{"formula": "α′-Ag3In", "case": "(111) face, 7.2 Å thick film", "xc": "optB86b-vdW", "work function φ [eV]": 4.56}
{"formula": "ZrScAl6 intermetallic", "sg": "#225", "xc": "MACE-MPA-0 (machine-learned potential)", "Hill shear modulus [GPa]": 61.72, "VRH-averaged elastic modulus E [GPa]": 153.1, "largest normal-mode wavenumber at the simulation cell's Brillouin-zone center [cm^-1]": 349.9, "ScAl3–ZrAl3 mixing energy (Pm-3m endmembers as reference) [meV/atom]": -0.267, "Hill-averaged Poisson ratio": 0.240, "aggregate compressional wave velocity VP [km/s]": 7.097}